The Y-B pair (Y_{Al}–B_{Al}) in w-aluminum nitride (charge state +1, Cs symmetry) was studied in DFT (r2SCAN), where its minimum B-N bond distance at the defect site equals 1.459 angstrom and its total spin moment m_spin equals 1 Bohr magnetons.